Simulation summary

## ordered Sn0.1875Ge0.8125 (Cm, #8), V_Ge× (site 4 of 13), 48-atom simulation cell, Ge-rich chemical potentials
PET-OMAD-S (machine-learned potential) results
E_form: -0.52 eV

## LaAg2Zn (R-3m), neutral Ag-on-Zn antisite, 32-atom cell, from the pure elements
r2SCAN results
E_form: 0.13 eV

## Co8 Zn1 Zr3 (Cm, #8), V_Zr× (next to 12 Co and 4 Zr), pure-element reservoirs, 36-atom supercell
PBEsol results
remark: doubtful: it relaxed to a cell whose proportions differ from the given one's by over 8%
E_form: 2.78 eV

## Pd2AuBi4 (R-3m), neutral Pd vacancy, 28-atom cell, from the pure elements
optPBE-vdW results
remark: doubtful: it includes the strain energy of another functional's geometry
E_form: 0.74 eV

## Au5InGe (P4/mmm), neutral B interstitial, 28-atom cell, from the pure elements
GAM results
remark: doubtful: it includes the strain energy of another functional's geometry
E_form: 4.21 eV

## Ga1 Ir4 Y4 (C2/m, #12), Ga_Ir× (9-fold site), pure-element reservoirs, 27-atom supercell
BEEF-vdW results
remark: doubtful: it includes the strain energy of another functional's geometry
E_form: 0.37 eV

## Ag2 Al3 Cu1 W2 (P4mm, #99), Cu_W× (next to 4 Ag and 8 Al), pure-element reservoirs, 32-atom supercell
r2SCAN+SOC results
remark: doubtful: it includes the strain energy of another functional's geometry
E_form: -0.88 eV

## ordered Ge0.4Si0.6 (I41, #80), V_Si× (next to 2 Ge and 2 Si), 40-atom simulation cell, Ge-rich chemical potentials
PET-OMAD-S (machine-learned potential) results
E_form: 2.58 eV

## C3 Ta1 Ti1 V1 (P3m1, #156), v_C× (next to 3 Ta and 3 Ti), pure-element reservoirs, 24-atom supercell
TM results
remark: doubtful: it includes the strain energy of another functional's geometry
E_form: 1.05 eV

## Ag4 Cu1 In1 (P4/mmm, #123), V_Ag× (12-fold site), pure-element reservoirs, 24-atom supercell
r2SCAN results
E_form: 0.47 eV

## Mg2STe (R3m), neutral Mg vacancy (next to 1 S and 3 Te), 64-atom cell, from the pure elements
MACE-MPA-0 (machine-learned potential) results
E_form: 2.70 eV

## La2RhPtP2 (P3m1), neutral La vacancy, 54-atom cell, from the pure elements
r2SCAN+SOC results
remark: doubtful: it includes the strain energy of another functional's geometry
E_form: 5.07 eV